DFT results

1. freestanding Ga2O3 membrane with (100) faces and 6 cation layers, taken from the β polymorph (C2/m), indexed on a 12.2 × 3.0 × 5.8 Å cell, 2×1 cell, bare, doped with 1 Sn for Ga and 1 N for O per 35 Å² cell, dopants in the middle layers: PBEsol on r²SCAN+rVV10 geometries (remark: not checked against measurements) solution energy (taking up rutile SnO2 and NH3 and giving off β-Ga2O3 and H2O) 1.573 eV per Sn, absolute value of the change in the vacuum potential jump on dopant incorporation 0.15 eV